## InAsSe [No. 36], donors: 5, acceptors: 5, bias: 0.3
HSE06 with spin-orbit coupling, on the junction's k-mesh results
calculated bandgap of the junction crystal including SOC: 1.54 eV

## RbCu₅S₃ (rubidium copper sulfide) [No. 51]
HSE06 with spin-orbit coupling, on the junction's k-mesh results
calculated bandgap of the junction crystal including SOC: 1.12 eV

## Sr₂AlSbO₆ [No. 87], donors: 5, acceptors: 5, bias: 0.3
HSE06 with spin-orbit coupling, on the junction's k-mesh results
calculated bandgap of the junction crystal including SOC: 4.27 eV

## CuInSnSe₄ (copper indium tin selenide) [No. 82]
HSE06 with spin-orbit coupling, on the junction's k-mesh results
calculated bandgap of the junction crystal including SOC: 1.21 eV